Compound & Case & Method & Remark & Result \\
\hline
Si$_3$N$_4$ (amorphous) & reaction Si-N + HCl → Si-Cl + H-N of one molecule with one Si-N bond, minimum encountered when sampling such bonds & PBE0-D3(BJ) on r2SCAN+rVV10 geometries & the same calculation in r2SCAN+rVV10 missed its lab check on reaction energies; a learned potential made the glass; the attacked bond doesn't fully break & energy of reaction from the separated gas molecule and glass, negative when energetically favored -0.36 eV \\
*HN(CH$_3$)$_2$ → *N(CH$_3$)$_2$ + *H on the Ni/Si-terminated NiSi(111) facet & - & RPBE//rev-vdW-DF2 & not checked against measurements & reaction energy with each species adsorbed separately -0.35 eV \\
methylated a-SiO$_2$ (SiOCH model) with 2.8 Si-CH$_3$ and 1.4 OH per nm² & reaction O-H* + Ta(NtBu)(NMe2)3 → O-Ta(NHtBu)(NMe2)3* (Ta(NtBu)(NMe2)3 = (tert-butylimido)tris(dimethylamido)tantalum), slab cell with a surface area of 1.45 nm² & HSE06-D3(BJ)//r2SCAN+rVV10 & not checked against measurements; one patch of a glass that a learned potential made; the slab may have a lower form & ΔE$_r$ for forming the adsorbed products from the non-interacting reactants -2.06 eV \\
COOH* fragmentation step giving CO* + OH* on an Pt(111) slab & - & r2SCAN+rVV10//rev-vdW-DF2 & not checked against measurements & reaction energy with each species adsorbed separately 0.07 eV \\
pristine Ru(0001) & reaction AlMe3 → C3H8Al* + H* (by C-H scission; AlMe3 = trimethylaluminium) at a full inhibitor layer of (dimethylamino)trimethylsilane (bound by SiMe3(NMe2) → SiC5H14N* + ½ H2; 1.9 per nm²), slab cell with a surface area of 1.57 nm² & optB88-vdW//r2SCAN+rVV10 & not checked against measurements; the inhibitors move aside, over an unknown barrier & ΔE$_r$ for forming the adsorbed products from the non-interacting reactants -1.56 eV \\
HCl* + O* → OH* + Cl* on an Al/Rh-terminated RhAl(110) slab & - & RPBE//rev-vdW-DF2 & not checked against measurements & reaction energy with each species adsorbed separately -0.86 eV \\
bare W(110) & reaction ZrCl4 → ZrCl3* + Cl* at a full inhibitor layer of aniline (bound by aniline → C6H6N* + ½ H2; 2.0 per nm²), 1.48 nm² cell & r2SCAN+rVV10 & not checked against measurements; other bonds change too; the reference layer relaxed to a lower form & ΔE$_r$ for forming the adsorbed products from the non-interacting reactants -2.33 eV \\
dissociation of adsorbed cyclo[CH$_2$CH$_2$CH$_2$CHCH] into cyclo[CH$_2$CH$_2$CHCHCH]* and H* on Rh(111) & - & optB88-vdW//rev-vdW-DF2 & not checked against measurements & reaction energy with each species adsorbed separately -0.15 eV \\
pristine Mo(110) & reaction CHO2* → CHO* + O* at a full inhibitor layer of HCOOH (bound by HCOOH → CHO2* + ½ H2; 7.2 per nm²), slab cell with a surface area of 1.54 nm² & optB88-vdW//r2SCAN+rVV10 & r2SCAN+rVV10 missed its lab check on layers' densities and losses; the products may lie far above their lowest places & reaction energy with products adsorbed 1.57 eV \\
surface reaction Al(CH$_3$)$_2$* + TiCl$_4$* ⟶ Al(CH$_3$)$_2$Cl* + TiCl$_3$* on the Al-terminated Al$_3$Ti(110) slab & - & optB88-vdW//rev-vdW-DF2 & this method puts whole depositions too far uphill; an adsorbate has partly split & reaction energy with each species adsorbed separately 0.46 eV \\
a-Al$_2$O$_3$ slab with 7.2 surface OH per nm² & reaction O-[C4H12NSi]* + MoO2Br2 → O-MoOBr2(O[C4H12NSi])* at a full inhibitor layer of bis(dimethylamino)dimethylsilane (bound by SiMe2(NMe2)2 + H* → SiC4H12N* + C2H7N; 1.8 per nm²), less one molecule per cell,, slab cell with a surface area of 1.11 nm² & r2SCAN+rVV10 & not checked against measurements; one patch of a glass that a learned potential made; other bonds change too; the slab has a lower form & ΔE$_r$ for forming the adsorbed products from the non-interacting reactants -1.04 eV \\
C5H6(ad) → C5H5(ad) + H(ad) on the (211) facet of Ir & - & optB88-vdW//rev-vdW-DF2 & not checked against measurements & reaction energy with each species adsorbed separately -0.21 eV \\
TiN(100) (clean surface) & reaction MoF6 → MoF5* + F* at a full inhibitor layer of aniline (bound by aniline → C6H6N* + ½ H2; 4.5 per nm²), slab cell with a surface area of 1.78 nm² & optB88-vdW//r2SCAN+rVV10 & not checked against measurements & ΔE$_r$ for forming the adsorbed products from the non-interacting reactants -1.80 eV \\
mono-H-terminated Si(111), one H per top-layer Si & etch step (*Si)SiH2F → *SiF + SiH2(g) (SiH2 leaving), A = 1.15 nm² per surface cell & RPBE//r2SCAN+rVV10 & r2SCAN+rVV10 missed its lab check on desorption; a structure isn't fully relaxed & ΔE$_{rxn}$ including desorption of the products 2.50 eV \\
model native oxide of Cu: Cu$_2$O(100), bridging OH coverage 5.6 per nm² & reaction O-H* + RuCpEt(CO)2 → O-RuEt(CO)2* + CpH (RuCpEt(CO)2 = dicarbonyl(cyclopentadienyl)(ethyl)ruthenium), slab cell with a surface area of 1.43 nm² & optB88-vdW//r2SCAN+rVV10 & not checked against measurements & ΔE$_r$ for forming the adsorbed products from the non-interacting reactants 0.31 eV; ΔE$_r$ for non-interacting reactants going to non-interacting products 0.66 eV; reaction energy from the separated reactants to the separated products, with the surface annealed 0.31 eV; energy cost of desorbing the volatile by-product 0.35 eV \\
loss of one H atom from adsorbed CHC to the surface, forming C2* and H*, on Si-terminated MoSi$_2$(112) in the tetragonal phase & - & RPBE//rev-vdW-DF2 & not checked against measurements & reaction energy with each species adsorbed separately 1.02 eV \\